Calculated properties

Ni8Si (#139), (4 1 1) facet; r2SCAN; surface formation energy 2.34 J m-2
Ag17Pt9As (#160), (01-12) facet; r2SCAN; surface formation energy 1.23 J m-2